DFT results

Crystal & Symmetry & System & Method & Remark & Result \\
\hline
Pd3AgCu2 & P-3m1, #164 & - & r2SCAN & - & a-axis lattice constant 2.751 angstrom; c 13.03 angstrom; volumetric mass density 10.77 g cm⁻³; mean nearest-neighbor separation 2.633 angstrom; shortest nearest-neighbor distance 2.608 angstrom \\
TlAsTe2 & R3m, #160 & (11-20) slab, film thickness 8.3 Å & r2SCAN & - & VBM depth below vacuum 4.82 eV \\
CuAgO2 & I4_122, #98 & - & N12 & - & near-Fermi-level density of states (DOS, window half-width ≈ 0.4 eV) 0.531 states/eV per atom; alloy formation enthalpy from the P42/mmc parent compounds AgO and CuO 10.27 meV/atom \\
PuOCl & P4/nmm, #129 & - & r2SCAN & - & maximum atom-resolved spin moment 4.979 μ_B \\
YRu6As4 & P-6m2 & neutral Y interstitial, 33-atom cell, from the pure elements & r2SCAN+D3(BJ) & doubtful: it includes the strain energy of another functional's geometry & formation energy 4.88 eV \\
In6GaSb7 & P1, #1 & Ga_{Sb}^0 (site 7 of 7), supercell size: 28 atoms, reference: pure elements & r2SCAN+rVV10 & doubtful: it includes the strain energy of another functional's geometry & formation energy 1.51 eV \\
2H-CdI2 & P-3m1, #164 & two-dimensional (2D) nanosheet, 2 ML & LDA & - & VBM depth below vacuum 6.35 eV \\
CdHgSTe & I212121 & neutral Hg-on-S antisite, 32-atom cell, from the pure elements & r2SCAN & - & formation energy 2.14 eV \\
HfNb3V2N6 & P3m1, #156 & Ti_{Hf}, 1-in-4 replacement & PBEsol & - & substitution energy -0.45 eV \\
NaBaAgSnS4 & I-4, #82 & V_{Ba}^0, cell size N_atoms = 32 & r2SCAN & - & average outward breathing displacement of the defect's nearest neighbours 0.081 angstrom; displacement d_max of the most displaced host atom 1.332 angstrom \\
CaLa2Pd & Pnma, #62 & (110) slab, film thickness 9.0 Å & PBEsol & - & calculated band-gap energy 0.00 eV \\
MgB4 & Pnma, #62 & (001) slab, film thickness 7.4 Å & optB86b-vdW & doubtful: it includes the strain energy of another functional's geometry & surface formation energy 2.50 J m⁻² \\
Hf5Ta2C7 & C2/m, #12 & V_{C}^0 (site 1 of 4), cell size N_atoms = 42 & r2SCAN & - & average outward breathing displacement of the defect's nearest neighbours 0.096 angstrom; displacement d_max of the most displaced host atom 0.097 angstrom \\
Mg2ZrO4 & C2/m, #12 & V_{Zr}^0, cell size N_atoms = 42 & LAK & - & calculated widest band gap in the vicinity of the Fermi level 3.026 eV; calculated HOMO-LUMO gap 0.211 eV \\
Ti5V7 & P-3m1 & (10-10) surface, 4.3 Å film & r2SCAN & - & workfunction 4.01 eV \\
Ba3Mg6Pt3AgAu2 & Fmm2, #42 & - & HSE06 & - & calculated band-gap energy 0.00 eV \\